First-principles data

With B2GP-PLYP-D3(BJ)//ωB97X-D3(BJ), we obtain for the reaction WSF3(g) + e⁻ → WSF2(g) + F⁻(g) (remark: not checked against measurements) a thermochemical threshold energy at 0 K of 1.51 eV.
Calculations on the reaction Ir(cod)(Cp)* + O* → Ir(cod)* + cyclo[CH(O)CHCHCHCH]* on Ir(111) (cod: 1,5-cyclooctadiene) with RPBE//rev-vdW-DF2 (remark: this method puts whole depositions too far uphill) yield a reaction energy (each species adsorbed separately) of -1.82 eV.
With r2SCAN ΔSCF on r2SCAN+rVV10 geometries, we obtain for an O atom (bonded to C and Si) of intact adsorbed Si(OEt)4 on bare Mo(110) (coverage 0.89 per nm²) (remark: not checked against measurements; partly dissociated, with a bond stretched by over 18%) an initial-state part of the O 1s shift (relative to O bonded to C and Si in gaseous Si(OEt)4, after adding the adsorbate-free surface's work function) of 1.22 eV.
With r2SCAN+rVV10, we obtain for anatase TiO2 ((100) film at +3% biaxial strain, space group Imma) (remark: not checked against measurements) a mean bond length of Ti of 1.956 Å, a shortest bond of Ti of 1.905 Å, an effective coordination number of Ti of 5.8, a largest displacement of Ti from its ideal site of 0.06 Å and a largest displacement of O from its ideal site of 0.04 Å.
With PBEsol (partly with r2SCAN force constants) + T-matrix and Boltzmann transport, we obtain for Mg on Ge's site in diamond-cubic Ge (space group Fd-3m) (charge -2, no free-carrier scattering, 1e20 defects/cm³) (remark: the same calculation in r2SCAN missed its lab check on dopants that give free carriers; the host's gap nearly or wholly closes in this functional; sensitive to a small gap between the defect's levels) a mean phonon-defect scattering rate from the mass change alone (0.5 THz) of 0.0060 ns⁻¹, a mean phonon-defect scattering rate from the mass change alone (1 THz) of 0.10 ns⁻¹, a mean phonon-defect scattering rate from the mass change alone (1.5 THz) of 0.73 ns⁻¹, a mean phonon-defect scattering rate from the mass change alone (2 THz) of 4.5 ns⁻¹, a mean phonon-defect scattering rate from the mass change alone (3 THz) of 22 ns⁻¹ and a mean phonon-defect scattering rate from the mass change alone (4 THz) of 4.9 ns⁻¹.
With rev-vdW-DF2, we obtain for S in place of one Si atom 2.5 Å below the Si-terminated tetragonal MoSi2(112) surface a height of S above the clean surface's top atoms of -2.47 Å, a displacement of S from the lattice site of 0.07 Å, a distance from S to the nearest Mo of 2.51 Å, a distance from S to the nearest Si of 2.62 Å, a Bader charge of S of -0.81 e and a largest displacement of a host atom of 0.30 Å.
With DFT-r2SCAN, we obtain for a C dangling bond (backed by three Si) near the interface of SiO2 on the polar faces of 4H-SiC (0.8 Å into the 4H-SiC from interface 2, the C face, (000-1), of 4H-SiC against SiO2, total charge +1, reaction: C-H → bare C + H in a nearby bond) (remark: one path at one site in one model; only H's modes are counted; the same calculation in HSE06 missed its lab check) a zero-point correction to the forward barrier (with hydrogen) of -0.137 eV, a zero-point correction to the forward barrier (with deuterium) of -0.097 eV, a zero-point correction to the reverse barrier (with hydrogen) of -0.121 eV, a zero-point correction to the reverse barrier (with deuterium) of -0.085 eV, a zero-point correction to the reaction energy (with hydrogen) of -0.016 eV and a zero-point correction to the reaction energy (with deuterium) of -0.012 eV.
Calculations on the initial uptake of GeH4 with no inhibitor on 2×1 reconstruction of Si(100) saturated with one H per dimer atom, compared against amorphous SiO2 carrying 4.1 OH per nm² (p_precursor = 10 Pa) with transition-state theory on HSE06-D3(BJ)//r2SCAN+rVV10 (no better than guessing on published processes) (remark: r2SCAN+rVV10 missed its lab check on sticking probabilities; first steps on ideal surfaces, not a film's selectivity; one patch of a glass that a learned potential made; the reference surface relaxed to a lower form; the slab has a lower form; this approach missed its lab check on selectivity) yield a log10 of the uptake rate on H-terminated Si over that on SiO2 (400 °C) of -3.0, a log10 of the uptake rate on H-terminated Si over that on SiO2 (500 °C) of -2.4 and a log10 of the uptake rate on H-terminated Si over that on SiO2 (600 °C) of -2.0.
With r2SCAN+rVV10//rev-vdW-DF2, we obtain for CH3C(O)CHC(C)O/CoSi2(111) (Si-terminated) (remark: the same calculation in rev-vdW-DF2 missed its lab check; the surface itself rearranges) a formation energy (against CH4(g), H2O(g) and H2(g)) of 5.85 eV.
Calculations on an O atom (bonded to 2 Ga and 1 Zn; 3.72 Å from the defect) at an O vacancy holding one H (charge +1; as H on metal; the missing O was bonded to 2 Ga and 1 Zn; nearest metals Ga at 1.8 Å, Zn at 1.8 Å, Ga at 2.9 Å, Zn at 3.8 Å and Ga at 3.9 Å) in amorphous InGaZnO4 with DFT-r2SCAN (remark: not checked against measurements; a learned potential made the glass; without the cell's charged background, about 0.2 eV higher per unit of positive charge; with the core hole its sign may differ) yield an initial-state O 1s binding-energy shift (relative to its element's mean in the defect-free film) of 0.27 eV and an initial-state O 1s binding-energy shift (relative to the same atom without the defect) of -0.03 eV.
Calculations on fcc Cu(111) with one substitutional Al atom per cell in its top layer (slab cell with in-plane area A = 89 Å^2) with r2SCAN + Boltzmann transport (remark: this method missed its lab check) yield a diffuseness 1 - p of electron scattering (share of drift momentum lost, 0 if specular) of 0.315, an added resistivity times thickness per surface of a thick film of 3.68 μΩ cm nm, a diffuse-scattering cross-section per defect of 10.3 Å² and a rise in resistivity times thickness over the clean surface's, scaled to one defect per nm² of 1.20 μΩ cm nm.
Calculations on the PH(NCO)⁻ + H dissociation channel of electron attachment to an isolated PH2(NCO) molecule with CCSD(T)//ωB97X-D3(BJ) (remark: not checked against measurements) yield a thermochemical threshold energy at 0 K of 1.64 eV.
Calculations on gaseous B(NH3)⁻ (singlet, in loosely held pieces, anion of: ammineboron) with ωB97X-D3(BJ) yield a B-N distance of 1.282 Å.
With PBEsol ΔSCF on r2SCAN+rVV10 geometries, we obtain for a C atom (bonded to 2 H, N and C) of gaseous 2-dimethylaminoethanol (Hdmae) (molecule in vacuo) a core-level C 1s binding energy (from the vacuum level, calibrated to one measured line) of 291.45 eV and a core-level C 1s binding-energy shift (relative to C bonded to 4 H in gaseous CH4) of 0.61 eV.
Calculations on aqueous [Ru(CH3N5)(OH)(H2O)4]²⁺ (octahedral, doublet, ligand bound by 1 ring N, protonated at ring N; ligand, in any protonation state: 5-aminotetrazolate) with ωB97M-V/SMD//B3LYP-D4 with no outer waters yield a Wiberg bond order from Ru to the ligand's ring N of 0.49, a Wiberg bond order from Ru to hydroxide of 0.80, a lowest Wiberg bond order from Ru to water of 0.27 and a highest Wiberg bond order from Ru to water of 0.34.
With DFT-HSE06, we obtain for B on Mg's site next to a vacancy of O in MgO (space group Fm-3m) (in its lowest form at each charge) (remark: not checked against measurements) a relaxation volume (charge +2, Fermi level at the valence band top) of 5.9 Å³ and a relaxation volume (charge +2, Fermi level at the conduction band bottom) of 26.6 Å³.